## SrNiF6(11-20) surface (R-3m, rhombohedral), 3.6 Å thick film
r²SCAN+rVV10 results
surface energy γ: 0.42 J/m^2

## sodium zinc arsenate (NaZnAsO4) (I-4, tetragonal), (100) face, 5.1 Å thick film
PBEsol results
computed band gap Eg: 2.99 eV

## Nb5Mo(110) surface (P4/mmm, tetragonal), 6.9 Å thick film
HSE06 results
density of electronic states g(E) within roughly 0.2 eV on either side of the Fermi level: 0.802 states/eV per atom

## MnFe2PdNi2, film with its surfaces parallel to the (110) planes, about 7 Å thick, with platinum in place of the outermost manganese
PBEsol results
WF: 4.92 eV

## Ti2PdN(11-20) surface (R-3m, rhombohedral), 4.4 Å thick film
HISS results
WF: 3.61 eV

## Bi3Te2S (P-3m1, trigonal), Br substituting for S, 1 out of 6
HSE06 results
remark: doubtful: it includes the strain energy of another functional's geometry
substitution energy E_sub: -0.25 eV

## tungsten mononitride (WN) (I41md, tetragonal)
HSE06 results
computed band gap Eg: 0.00 eV

## AcOH (R-3m, rhombohedral)
HISS results
computed Eg^dir: 5.352 eV

## La2PtSn2(010) surface (C2/m, monoclinic), 9.3 Å thick film
HSE06 results
WF: 3.47 eV

## Sr2RhZn (R3m), (11-20) surface, 4.3 Å film
PBEsol results
remark: doubtful
WF: 2.81 eV

## Al3AsSb2(100) surface (I-4m2, tetragonal), 6.4 Å thick film
HSE06 results
computed Eg^dir: 0.914 eV

## CsYbCl3 (R-3m), Rb substituting for Cs, 1 in 7
r2SCAN results
substitution energy E_sub: 0.29 eV

## Ta4AlSi (I422), (100) surface, 12.4 Å film
MACE-MPA-0 (machine-learned potential) results
surface energy γ: 2.53 J/m^2

## Ti5Te (Cmmm), (100) surface, 8.1 Å film
PBEsol+DMFT results
largest screened d-shell local moment in the paramagnetic phase: 0.451 Bohr magnetons
maximum instantaneous local moment of a d shell: 1.768 Bohr magnetons
quasiparticle mass enhancement: 1.329

## TiV5 (Cmmm), (100) surface, 6.5 Å film
r2SCAN results
WF: 4.89 eV

## Mg2Pd3Sn(11-20) surface (P-3m1, trigonal), 11.3 Å thick film
PBEsol results
WF: 4.32 eV